DFT results

crystal & symmetry & system & observed & functional & result \\
\hline
Ir$_{8}$ZnAl$_{7}$ & Pm$\bar{3}$m & - & - & r2SCAN & ρ 13.89 g cm⁻³; formation energy with respect to competing phases -3 meV per atom; energy of cohesion 6.20 eV/atom; electronic DOS g(E$_{F}$) 0.10 per eV per atom \\
Ta$_{6}$Mo$_{2}$FeBe$_{3}$ & P$\bar{3}$m1 & - & - & r2SCAN & elastic shear modulus 58 GPa; elastic modulus (E) 159 GPa \\
AgAl3Sb2Te2 & P-4m2 & - & - & r2SCAN+rVV10 & atomic volume 29.8 Å3/atom \\
SrTeO$_{3}$ & C2/c & - & SrTeO3 (phase not stated): density = 4.82 g/cm³ & r2SCANh & theoretical smallest direct gap 4.09 eV; ρ 4.64 g cm⁻³; formation energy with respect to competing phases 25 meV per atom \\
Ti$_{2}$NiSi$_{2}$ & C2/m & - & - & r2SCAN & elastic shear modulus 80 GPa; elastic modulus (E) 207 GPa \\
V$_{2}$Ru$_{4}$ZnSn & P4/mmm & element: Sn & - & harmonic phonons in HSE06 (as a correction to r2SCAN's) & per-axis RMS thermal displacement of Sn atoms at 0 K from HSE06 0.0296 Å; per-axis RMS thermal displacement of Sn atoms at 298 K from HSE06 0.054 Å \\
Na$_{2}$BiSbSe$_{4}$ (11$\bar{3}$) & Cm & - & - & r2SCAN & surface energy per unit area 0.30 J m⁻² \\
Hg$_{2}$GeSe$_{4}$ (110) & P$\bar{4}$2m & - & - & r2SCAN+rVV10 & surface energy per unit area 0.40 J m⁻² \\
TiN & P6$_{3}$/mmc & no spin & TiN (rock-salt (B1), Fm-3m): band gap = 0 eV (a metal, no gap) & r2SCAN & theoretical electronic band gap 0.00 eV \\
Zn2Sn2Sb3As & C2 & - & - & HSE06 & theoretical electronic band gap 0.46 eV \\
NaThS$_{2}$ & R$\bar{3}$m & - & - & r2SCAN+rVV10 & net magnetization 0.00 μB per atom \\
Pt(SO$_{4}$)$_{2}$ & C2/m & - & - & r2SCAN+rVV10 & ρ 4.57 g cm⁻³; formation energy with respect to competing phases -39 meV per atom; energy of cohesion 4.26 eV/atom \\
Sc$_{3}$InO$_{6}$ & R3 & temperature: 900, bands: hse06, carriers: electrons, doping: 19 & - & strained cells' stresses (r2SCAN) & P-wave modulus M as provided to AMSET 295 GPa \\
Ti$_{3}$Mo$_{2}$Ge$_{3}$ & P6$_{3}$/mcm & - & - & r2SCAN & atomic volume 15.8 Å3/atom \\
BaCaSi & F$\bar{4}$3m & temperature: 300 & - & Boltzmann equation in PET-MAD, on a structure that the potential relaxed and DFT didn't & average lattice thermal conductivity at 300 K from the Boltzmann transport equation with a machine-learned potential 3.76 W m-1 K-1; lattice contribution to the thermal conductivity at 300 K, maximum over all directions (Boltzmann transport, machine-learnt potential) 3.76 W m-1 K-1; lattice thermal conductivity along the least conductive direction at 300 K (BTE, machine-learned potential) 3.76 W m-1 K-1; anisotropy factor κ$_{lat}$(max)/κ$_{lat}$(min) at T = 300 K from the BTE with MLIP force constants 1.00; isotropic average of κ$_{l}$ at 300 K in the absence of isotopic disorder (MLFF-based Boltzmann transport calculation) 3.78 W m-1 K-1; average phonon linewidth as a percentage of frequency at 300 K from a BTE calculation with a machine learning potential (MLP) 3.80 % \\
ScWB$_{4}$ (211) & Pbam & - & - & r2SCAN & surface energy per unit area 2.38 J m⁻² \\
NaAgPa$_{2}$N$_{4}$ & P$\bar{3}$m1 & - & - & HSE06 & heat of formation -1.21 eV/atom \\
YAg$_{3}$S$_{3}$ & R$\bar{3}$ & - & - & r2SCAN & ρ 5.62 g cm⁻³; formation energy with respect to competing phases 31 meV per atom; energy of cohesion 4.00 eV/atom \\
Al2BiSb2 & P3m1 & gap: HSE06, wavelength: 405, period: 100, width: 30, height: 150 & - & Meep, on r2SCAN & extinction ratio of the wire grid at 405 nm 28.1 dB; transmittance of the wire-grid polariser at a wavelength of 405 nm 69 % \\
kyanite-type Al$_{2}$GeO$_{5}$ & - & - & - & r2SCAN & atomic volume 9.7 Å3/atom \\
Mg$_{3}$Cd$_{3}$In & R3 & - & - & r2SCAN & atomic volume 21.9 Å3/atom \\
Hg$_{2}$TeF$_{5}$ & P4$_{1}$2$_{1}$2 & - & - & r2SCAN, from the optical spectrum & Drude plasma energy ħω_p 3.25 eV \\
LiB$_{12}$ & I$\bar{4}$2m & spin-orbit: if heavy & - & isotropic Eliashberg theory in r2SCAN & r2SCAN superconducting transition temperature from isotropic Eliashberg theory including any spin-orbit correction 55.9 K \\
Cu$_{2}$V$_{2}$Te$_{3}$ & P6$_{3}$/mmc & - & - & r2SCAN & maximum local magnetic moment 2.60 Bohr magnetons; saturation magnetization 0.00 T; energy advantage of parallel spin alignment over the best alternative arrangement -78 meV per magnetic atom \\